Computed values

At the DFT (r2SCAN) level, orthorhombic MgBeGa in Pnma, No. 62 shows a density of 3.83 g/cm³, an energy above competing phases of 123 meV/atom, a cohesive energy of 2.78 eV/atom and a states at Fermi level of 0.19 per eV per atom.
According to DFT (r2SCAN), orthorhombic ThUPt2 in Pmmn, No. 59 has a density of 14.93 g/cm³, an energy above competing phases of 3 meV/atom, a cohesive energy of 6.76 eV/atom and a states at Fermi level of 0.91 per eV per atom.
According to DFT (r2SCAN), ScBS3 in Pnma has a density of 2.64 g/cm³ and a cohesive energy of 5.03 eV/atom.
According to r2SCAN+rVV10, tetragonal Cs3Sr2Ta3O10 in I4/mmm, No. 139 has a density of 4.90 g/cm³, an energy above competing phases of 3 meV/atom, a cohesive energy of 6.24 eV/atom and a states at Fermi level of 0.15 per eV per atom.
According to DFT (r2SCAN), orthorhombic Nb5Te in Cmmm, No. 65 has a density of 8.86 g/cm³, an energy above competing phases of 75 meV/atom, a cohesive energy of 5.84 eV/atom and a states at Fermi level of 0.62 per eV per atom.
According to r2SCAN+rVV10, tetragonal CdBe4Te5 in I-4m2, No. 119 has a density of 5.31 g/cm³ and a cohesive energy of 3.38 eV/atom.
According to r2SCAN+rVV10, K7Hg4TlTe4 in P-43m has a density of 5.47 g/cm³ and a cohesive energy of 2.18 eV/atom.
At the HSEsol level, triclinic GdCuGe24Si32P5H in P1, No. 1 shows a density of 3.85 g/cm³ and an energy above competing phases of 89 meV/atom.